Simulation summary

Task: estimate the r²SCAN result for Au₂Sn₃ (space group P6₃/mmc, #194).
Answer: cell parameter a 4.609 Å, cell length c 13.24 Å, ρ_calc 10.23 g/cm³ and avg. NN distance r_NN 2.849 Å

Q: What does r²SCAN give for AuCu₂Mg (space group I4̄m2, #119)?
A: The cell parameter a is 3.860 Å, the cell length c is 7.725 Å, the ρ_calc is 10.05 g/cm³ and the avg. NN distance r_NN is 2.729 Å.

Task: estimate the r²SCAN result for wurtz-kesterite Ag₂S₄SiZn.
Answer: cell parameter a 6.424 Å, lattice constant b 6.550 Å, cell length c 10.15 Å, ρ_calc 4.366 g/cm³, avg. NN distance r_NN 2.256 Å and lattice parameter β (conventional cell) 128.8 degrees
In the lab, it shows a density of 4.366 g/cm³ (monoclinic, calculated from X-ray cell).

Task: estimate the HSE result for AlGaP₂ (space group P3m1, #156).
Answer: cell parameter a 3.859 Å, cell length c 19.04 Å, ρ_calc 3.217 g/cm³ and avg. NN distance r_NN 2.366 Å

Task: estimate the GGA-PBEsol result for Hf4ZrMn5 (space group P4/mmm) (no spin).
Answer: cell parameter a 3.119 Å, cell length c 15.60 Å, ρ_calc 11.82 g/cm³ and avg. NN distance r_NN 2.699 Å

Q: What does r²SCAN give for GaInPSb (space group R3m, #160)?
A: The cell parameter a is 4.241 Å, the cell length c is 42.23 Å, the ρ_calc is 5.109 g/cm³, the avg. NN distance r_NN is 2.558 Å, the minimum first-shell coordination distance d_min of Sb is 2.654 Å and the longest Sb–X distance (X = first-shell neighbor) is 2.787 Å.

Task: estimate the HSE result for Ag₂HgS₃SiTe (space group Cm, #8) ((010) plane strained biaxially by +1%).
Answer: cell parameter a 8.328 Å, lattice constant b 7.950 Å, cell length c 7.220 Å, ρ_calc 5.585 g/cm³, avg. NN distance r_NN 2.353 Å and minimum first-shell coordination distance d_min of Si 2.134 Å

Q: What does r²SCAN give for ScTiSnN (space group P-6m2)?
A: The cell parameter a is 3.209 Å, the cell length c is 13.99 Å, the ρ_calc is 6.002 g/cm³ and the avg. NN distance r_NN is 2.375 Å.

Q: What does r²SCAN give for LaNiRhSn₂ (space group P4/nmm, #129)?
A: The cell parameter a is 4.453 Å, the cell length c is 10.54 Å, the ρ_calc is 8.549 g/cm³, the avg. NN distance r_NN is 2.731 Å, the minimum first-shell coordination distance d_min of Sn is 2.524 Å and the longest Sn–X distance (X = first-shell neighbor) is 2.641 Å.

Q: What does r²SCAN give for C₂Ge₆Si₇Sn (space group R3m, #160) ((0001) plane strained biaxially by +0.8%)?
A: The cell parameter a is 3.815 Å, the cell length c is 74.17 Å, the ρ_calc is 4.130 g/cm³, the avg. NN distance r_NN is 2.235 Å, the minimum first-shell coordination distance d_min of Ge is 2.355 Å and the longest Ge–X distance (X = first-shell neighbor) is 2.644 Å.

Task: estimate the HSE result for In4Ga2AlAs7 (space group C2) (+0.8% biaxial strain in the (001) plane).
Answer: cell parameter a 13.36 Å, lattice constant b 5.964 Å, cell length c 9.270 Å, ρ_calc 5.220 g/cm³, avg. NN distance r_NN 2.523 Å and minimum first-shell coordination distance d_min of In 2.633 Å

Q: What does r²SCAN give for Ca₈Mg₅Zn (space group Cmmm, #65) (under an applied pressure of 2 GPa)?
A: The cell parameter a is 5.251 Å, the lattice constant b is 30.52 Å, the cell length c is 5.251 Å, the ρ_calc is 2.003 g/cm³, the avg. NN distance r_NN is 3.218 Å and the minimum first-shell coordination distance d_min of Zn is 3.221 Å.